Calculated properties

Formula	Space group	Theory	Remark	Heat of formation [eV per atom]	experiment
orthorhombic Ga₂In₂SeTe₃	Fmm2	SevenNet-l3i5 (machine-learned potential)	-	-0.35	-
tetragonal MnCdTe₂	I4̄2d	SevenNet-0 (machine-learned potential)	-	-0.30	-
hexagonal AgK₅Te₃	P6̄2m	PET-MAD-S 1.6 (machine-learned potential)	-	-0.98	-
Sb3Se2S	P-3m1	PBE+D3	doubtful: it includes the strain energy of another functional's geometry	-0.05	-
tetragonal GaScO₃	I4/mcm	MACE-MPA-0+D3(BJ) (machine-learned potential)	-	-2.60	-
cubic germanium(IV) nitride	I4̄3d	GGA-PBE	doubtful: it includes the strain energy of another functional's geometry	0.04	Ge3N4 (phase not stated): formation enthalpy = -15.7 kcal/mol (298 K)
monoclinic ordered Hf₀.₅Zr₀.₅N	C2	GGA-PBE	doubtful: it includes the strain energy of another functional's geometry	-1.85	-
AgCu2AuSn2	I4mm	LAK	-	0.10	-
cubic VFeRu₂	Fm3̄m	r²SCAN	-	-0.22	-
HfNbCN	R3m	LAK	doubtful: it includes the strain energy of another functional's geometry	-1.11	-
trigonal ordered InP₀.₅Sb₀.₅	P3m1	GGA-PBEsol	-	-0.07	-
tetragonal lanthanum copper oxytelluride	P4/nmm	r²SCAN	-	-2.12	-
monoclinic Co₃LaB₄O₁₂	C2	PBE+U	-	-2.36	-
tetragonal Cr₂PbSiO₆	P4mm	r²SCAN	doubtful: it includes the strain energy of another functional's geometry	-1.62	-
SrCaPb2O6	Imm2	LDA	-	-2.09	-
monoclinic HfGe₃Si₂N₈	Pm	GGA-PBEsol	doubtful: it includes the strain energy of another functional's geometry	-0.62	-